Simulation summary

Crystal  Symmetry  Theory  Result
C8H10N8O2  P21/c  r²SCAN+rVV10  electron effective mass at 3° from the a axis 3.2 mₑ; b-axis electron effective mass 13 mₑ; me* at 3° from the ab-plane normal 15 mₑ
RbPb₂PuBr₈ (rubidium lead plutonium bromide)  P2/m  r²SCAN+U  absolute local spin moment on Pu including SOC 4.65 μB; total spin moment M_spin with spin–orbit coupling (SOC) 4.86 μB per formula unit
Tl₃Ni₂F₇ (thallium nickel fluoride)  Cmmm  r²SCAN+U+rVV10  electron effective mass m* 0.58 mₑ
YCrF₆ (yttrium chromium fluoride)  C2/m  r²SCAN+SOC  magnetic anisotropy constant K 0.072 MJ/m³; MAE 0.046 meV per magnetic atom; μ₀M_spin 0.34 T
Y₃IrI₃ (yttrium iridium iodide)  P2₁/m  r²SCAN+rVV10  compression modulus 28 GPa
SrInBi  Pnma  r²SCAN+rVV10  magnitude of the In quadrupole coupling constant 202 MHz; max. NQR freq. (In) 32.1 MHz; Vzz(Bi) 58.2 ×10²¹ V/m²; EFG asymmetry (Bi) 0.58; magnitude of the Bi quadrupole coupling constant 594 MHz; max. NQR freq. (Bi) 96.3 MHz
gold(I,III) chloride  P1̄  r²SCAN+rVV10  K/μ 3.71; longitudinal speed of sound 2.08 km s⁻¹; shear wave velocity 0.93 km s⁻¹; mean sound velocity vm 1.04 km s⁻¹; θD 107 K; minimum lattice thermal conductivity 0.26 W/m-K
Li₄Gd₃Si₄ (lithium gadolinium silicide)  Immm  r²SCAN  ρλ figure of merit along the worst transport axis 89.8 ×10⁻¹⁶ Ω m²
Sr₂Pd₄GaGe₃ (strontium palladium gallium germanide)  P4̄m2  r²SCAN  ρλ figure of merit along the worst transport axis 27.5 ×10⁻¹⁶ Ω m²
Sr₆PdBi₂ intermetallic  P6̄2m  r²SCAN+rVV10  computed band gap 0.00 eV
Y₃SiN  Cmcm  r²SCAN  N(EF) 0.52 per eV per atom
Sr2MoO5  C2/m  r²SCAN  Vzz(Mo) -6.17 ×10²¹ V/m²; EFG asymmetry (Mo) 0.00; magnitude of the Mo quadrupole coupling constant 3.28 MHz; max. NQR freq. (Mo) 0.985 MHz
Y₈SiP₃Se₄  R3̄m  r²SCAN  Y–P nearest-neighbor distance 2.80 Å; Y–Si nearest-neighbor distance 2.81 Å; Y–Se nearest-neighbor distance 2.95 Å
Tl₂PdF₄ (thallium palladium fluoride)  C2/m  r²SCAN shifted to the HSE06 gap  refractive index at 589 nm in a direction 45° from the a axis 1.86; index of refraction at 589 nm for light polarized 40° from the c-axis 1.94; refractive index nb at 589 nm 1.95
ZnScInTe3  Pnma  r²SCAN+rVV10 shifted to the HSE06 gap  RI (long-wavelength limit) 3.39; optical dielectric constant 11.5; refractive index at 589 nm 4.33; Δn (long-wavelength limit) 0.068; birefringence at 589 nm 0.298; energy at which direct absorption first reaches 1 per micrometre 1.56 eV
Ta₃SiC  Cmcm  r²SCAN  average Bader volume per Ta atom 14.0 Å3; average Bader volume per Si atom 17.5 Å3; average Bader volume per C atom 11.2 Å3